DFT results

1. BiInSb2Te6 (space group Cm), 2D sheet, number of layers: 1: DFT (LDA) (remark: doubtful) ionization potential 5.2 eV
2. PbSnO2 (space group Pmma), 2D sheet, layer count 2: revTPSS ionization potential 4.2 eV